Computed values

| Compound | Symmetry | System | Method | Remark | Result | measured |
|---|---|---|---|---|---|---|
| spinel magnesium orthogermanate | - | Cd_Mg center, sublattice concentration 1/16 | PET-OMat-S (machine-learned potential) | - | energy of substitution 4.17 eV | - |
| Au2Cs3I | P4/mmm, No. 123 | Zn_Au center, 25% Zn doping | DD-RSH-CAM | doubtful: a missing or small moment may come from starting with too little spin, or none | theoretical width of the largest electronic gap close to EF 1.106 eV; cell spin magnetic moment 0.000 μ_B; maximum spin magnetic moment on a single atom 0.000 μ_B | - |
| MoCo2Al | P4/mmm | (110) surface, 9.5 Å film | HSE06 | doubtful: it includes the strain energy of another functional's geometry | surface energy γ 3.05 J m-2 | - |
| Sn6ScCa | P4/mmm, No. 123 | Hf_Sc center, sublattice concentration 1/4 | r2SCAN | - | energy of substitution 1.31 eV | - |
| AlAuNiHf | P-3m1, No. 164 | Zr_Hf center, sublattice concentration 1/8 | PBEsol | - | density of states N(E) averaged over approximately EF ± 0.4 eV 0.453 states/eV per atom | - |
| MgY2Rh | P4/mmm | Cu substituting for Mg, 1 in 8 | r²SCAN+rVV10+SOC | - | density of states N(E) averaged over approximately EF ± 0.4 eV 0.686 states/eV per atom | - |
| C40 vanadium disilicide | - | - | r2SCAN | - | theoretical E_gap 0.00 eV | band gap 0 eV (a metal, no gap) |
| Al4Ni2HfY | Amm2, No. 38 | - | OFR2 | doubtful: it includes the strain energy of another functional's geometry | formation energy from the elements -0.63 eV atom⁻¹ | - |
| scandium orthotantalate (ScTaO4) | P2/m, No. 10 | Ta_Sc^{0} center, 24-atom supercell | HSE06+D3(BJ) | doubtful: the moment doesn't fit the electron count, so bands are partly filled on this k-mesh | theoretical width of the largest electronic gap close to EF 4.077 eV; theoretical HOMO-LUMO gap 0.000 eV; cell spin magnetic moment 1 μ_B; maximum spin magnetic moment on a single atom 0.639 μ_B | - |
| NbNiO4(001) | C2/m, No. 12 | slab thickness = 12.2 Å | HSE06 | doubtful | E_vac − EF 6.96 eV | - |
| C15 Cr2Ta | - | Pt_Ta center, sublattice concentration 1/8 | MS1 | doubtful: it includes the strain energy of another functional's geometry | energy of substitution -0.49 eV | - |
| infinite-layer SrCuO2 | P4/mmm | Er substituting for Sr, 1 in 8 | r2SCAN | doubtful: it includes the strain energy of another functional's geometry | energy of substitution -2.80 eV | - |